## KNaPb2Br6 (R3), neutral Na-on-Pb antisite (site 1 of 2), 30-atom cell
r²SCAN results
mean outward relaxation of the nearest neighbours around the defect: -0.016 Å
maximum host-atom displacement: 0.185 Å

## ZrNb5N6 (R32), neutral Nb-on-Zr antisite, 48-atom cell
r²SCAN results
mean outward relaxation of the nearest neighbours around the defect: -0.041 Å
maximum host-atom displacement: 0.041 Å

## La₂PdSi₃ (#69), neutral lanthanum vacancy (next to 4 Pd and 8 Si), supercell of 24 atoms
r²SCAN results
mean outward relaxation of the nearest neighbours around the defect: 0.019 Å
maximum host-atom displacement: 0.045 Å

## UPdIn (P31m), neutral U vacancy, 27-atom cell
PBEsol results
mean outward relaxation of the nearest neighbours around the defect: -0.025 Å
maximum host-atom displacement: 0.461 Å

## PdIn (#12), neutral indium vacancy (next to 5 In and 6 Pd), supercell of 30 atoms
r²SCAN results
mean outward relaxation of the nearest neighbours around the defect: -0.025 Å
maximum host-atom displacement: 0.160 Å

## NbCo₄Ag (#216), neutral cobalt antisite on the silver site, supercell of 24 atoms
r²SCAN results
mean outward relaxation of the nearest neighbours around the defect: -0.040 Å
maximum host-atom displacement: 0.069 Å

## Ba2Al7Ge (P-4m2), neutral Ge vacancy, 40-atom cell
r²SCAN results
mean outward relaxation of the nearest neighbours around the defect: 0.010 Å
maximum host-atom displacement: 0.050 Å

## Rb₂NiAs₂ (#63), neutral rubidium vacancy (16-fold site), supercell of 30 atoms
r²SCAN results
mean outward relaxation of the nearest neighbours around the defect: -0.056 Å
maximum host-atom displacement: 0.328 Å